Simulation summary

Compound  Space group  Case  Theory  VBM depth below vacuum [eV]
trigonal CdZnTe2  P3m1, no. 156  (10-10) face, terminated by CdTe over ZnTe, from the bulk band edges  r2SCAN+rVV10  5.28
cubic Mg3NiO4  Pm-3m, no. 221  (310) face, terminated by a half layer of Mg2O2 over MgO (out of MgNiO2) and Mg2O2, from the bulk band edges  r2SCAN+U  5.18